| Compound | Case | Theory | Remark | Vertical level above valence band of Si0.75Ge0.25 (charge -1 to -2) [eV] | Relaxation energy after the vertical transition (charge -1 to -2) [eV] | Vertical level above valence band of Si0.75Ge0.25 (charge -2 to -1) [eV] | Relaxation energy after the vertical transition (charge -2 to -1) [eV] | Mass-weighted displacement ΔQ between the charge states (-1/-2) [amu^½ Å] |
|---|---|---|---|---|---|---|---|---|
| Si vacancy near the interface of nitrided SiO2 on Si0.75Ge0.25(110) strained to Si | z = 8.5 Å into Si0.75Ge0.25, with z = 0 at interface 1, site surrounded by 3 Ge and 1 Si nearest neighbours | HSE06 | one site in one model; this method missed its lab check | 0.96 | 0.15 | 0.58 | 0.22 | 5.4 |